Calculated properties

compound, space group, system, method, remark, result
amorphous In-Zn oxide (In:Zn = 5:1), -, "O atom (bonded to 4 In; 3.22 Å from the defect) at an O vacancy holding two H (charge +2; as one H on metal and a hydroxyl; the missing O was bonded to 2 In and 1 Zn; nearest metals Zn at 1.8 Å, In at 2.2 Å, In at 2.5 Å, In at 3.4 Å and In at 3.4 Å)", LAK on r²SCAN geometries, such values missed their lab check; a learned potential made the glass, oxygen-17 quadrupolar coupling C_Q 1.54 MHz
2H-WS2, -, "interstitial H atom (H_i), μ_tot(q = 0) = 1 μB, μ_tot(q = -1) = 0 μB", HISS, such values missed their lab check, "photon energy of vertical emission on electron capture at charge 0, if radiative 0.20 eV; vertical photoionisation energy for electron release from charge state -1 0.47 eV; vertical luminescence energy for valence-band hole capture, initial defect charge -1 1.18 eV; optical ionization energy (vertical) for hole detrapping from charge 0 1.44 eV"
wurtzite BeO, "P63mc, hexagonal", interstitial Ag atom (Ag_i), r2SCAN, the guest may have taken a host atom's site, nearest-neighbor Ag-O distance (charge state 0) 2.02 angstrom; nearest-neighbor Ag-O distance (charge state -1) 2.02 angstrom
"aqueous conversion of [CoBr2(H2O)4] (octahedral, quartet) to [CoBr2(H2O)3] (trigonal bipyramidal, quartet)", -, H₂O(l) used to balance the equation, ωB97M-V/SMD//B3LYP-D4 with no outer waters, not checked against measurements, standard Gibbs free energy change at 25 °C -0.1 kJ/mol
non-crystalline In–Ga–Zn oxide with [In]:[Ga]:[Zn] = 1:1:2, -, "Zn atom (bonded to 4 O; 3.82 Å from the defect) at an O vacancy holding two H (charge +2; as one H on metal and a hydroxyl; the missing O was bonded to 2 In and 2 Zn; nearest metals Zn at 1.9 Å, In at 2.2 Å, In at 2.5 Å, Zn at 2.6 Å and Ga at 3.3 Å)", HSE06 on r²SCAN geometries, such values missed their lab check; a learned potential made the glass, electric quadrupole interaction constant C_Q(⁶⁷Zn) 17.7 MHz
non-crystalline In–Ga–Zn oxide with [In]:[Ga]:[Zn] = 4:2:3, -, "O atom (neighbours Zn at 2.03 Å (which has 4 O), Zn at 2.09 Å (4 O), In at 2.10 Å (6 O), In at 2.20 Å (6 O)), sample 5, generated by quenching, no defect introduced, smeared by 1 eV, energy axis anchored to the peak position measured for ZnO", LAK with a full core hole on r²SCAN geometries, such values missed their lab check; a learned potential made the glass, "O K-edge absorption onset at a cross section of 0.25 Mb 531.75 eV; E_centroid (O K-edge XAS, 528–548 eV) 538.22 eV; position of the 1st of 2 absorption peaks at the O K edge 533.8 eV; O K-edge XAS peak position (peak 2 of 2) 538.1 eV"
Al-terminated NiAl(100) with adsorbed AlH(N(CH3)2)2, -, -, rev-vdW-DF2, -, change in zero-point energy upon adsorption 0.05 eV; adsorption-induced work function change at a coverage of one adsorbate per 1.0 nm² -0.57 eV; maximum harmonic vibrational wavenumber of the adsorbate 2977 cm-1
a-InGaZnO4 surface at a coverage of 6.9 OH/nm², -, "band of the antisymmetric C-H stretch of CH3 bonded to Sn (6 modes per cell) at the reacting site before the step O-SnMe3* + H2O → O-SnMe2(OH)* + CH4 (earlier: SnMe4 binds at O-H and loses Me as CH4), 1.2 nm² surface cell", rev-vdW-DF2, "not checked against measurements; one small patch, and a learned potential made the glass", "integrated IR absorption intensity per cell, polarised along the surface normal 6.1 km/mol"
Sn at the coincidence interface of Ru(0001) with two sheets of graphene, -, "solute density one per 0.82 nm², 13:16 coincidence cell, 13.9° rotation, graphene strained by -1% and -1%", RPBE+D4, "not checked against measurements; an idealized interface, with no sites tried inside the graphene; its dispersion energy is unsure; its electronic state is unsure", "ΔE_seg for the most stable segregation site, bulk Ru substitutional reference (negative = attractive) -1.77 eV"
GaN, -, "Pb incorporated on the Ga sublattice (PbGa), charge -1, atom: N with 3 Ga at 1.89 Å and 1 Pb at 2.41 Å, 2.4 Å from the defect", r²SCAN ΔSCF, such values missed their lab check, "N 1s core-level shift relative to the perfect crystal -1.58 eV; N 1s BE shift due to initial-state effects, relative to the perfect lattice -1.33 eV; final-state contribution to the N 1s core-level shift relative to the perfect crystal -0.25 eV"
Mo2C, Pbcn, "ζ-Fe2N-type structure, axes a < c < b, in shear on (100) along [001], other stresses relaxed", RPBE, -, shear force per unit deformed area at 1.4% shear strain 2.33 GPa; shear force per unit deformed area at 3.5% shear strain 5.77 GPa; shear force per unit deformed area at 7% shear strain 11.1 GPa; shear force per unit deformed area at 10.5% shear strain 15.7 GPa; shear force per unit deformed area at 14% shear strain 19.1 GPa; shear force per unit deformed area at 15.8% shear strain 19.9 GPa
the aqueous cleavage of the Si-O bond of Si(OSiH3)(OH)2-OH (a cluster model of SiO2) by HF with H3PO4, -, "3 further explicit waters, etchant at 1 mol/L, its parts already together, associative path", LC-ωPBE-D3(BJ)/SMD//B3LYP-D4, this method missed its lab check, Gibbs free energy of activation ΔG‡ at 25 °C for the greatest climb from the reactants or any previously reached minimum 58.2 kJ/mol; lg(k/s⁻¹) per bond from Eyring theory at 25 °C and c(preassociated etchant) = 1 mol/L 2.6
a-GaZnO (Ga:Zn = 2:1), -, "Zn atom (bonded to 5 O; 3.62 Å from the defect) at an O vacancy holding one H (charge -1; as H on metal; the missing O was bonded to 2 Ga and 1 Zn; nearest metals Ga at 1.4 Å, Zn at 1.8 Å, Ga at 2.2 Å, Ga at 3.1 Å and Ga at 3.2 Å)", HSE06 on r²SCAN geometries, "such values missed their lab check; a learned potential made the glass; metals trap two of the electrons; the sign means little, as η is near 1", electric quadrupole interaction constant C_Q(⁶⁷Zn) -18.2 MHz
an extra La atom in amorphous Si4O5N2, -, "charge 0, mean over cells' lowest sites", PBEsol on r²SCAN geometries, not checked against measurements; a learned potential made the glass, solution energy with bulk lanthanum as the reference state -1.21 eV; E_sol (ref. free La atom) -5.95 eV
2H-stacked MoS2 (P63/mmc) in which tantalum substitutes for 3.12% of the molybdenum atoms (impurity density 5.8×10²⁰ cm⁻³), -, "layered crystal in bulk form, neutral dopant superlattice, r2SCAN+rVV10 cell parameters of the undoped host, SOC excluded", LAK on r²SCAN+rVV10 geometries, the same calculation in HSE06 missed its lab check, "optical hole mass with EF shifted rigidly in the undoped host bands to give the same hole count 0.836 m_0; unscreened plasma frequency ħω_p (rigid-band model of the undoped host, same hole density) 0.975 eV"
Ru at the Σ5(001) twist GB in fcc Rh, -, "dopant on Rh site, 1.38 dopant atoms/nm²", PBEsol + Landauer transport, the same calculation in r2SCAN missed its lab check on pure metals' clean boundaries; may not be converged, additional specific resistance due to the solute 0.016 fΩ m²; area-specific resistance 0.437 fΩ m²; mean electron reflection probability 50.9 %; G/A (Landauer) 1.163 ×10¹⁵ S/m²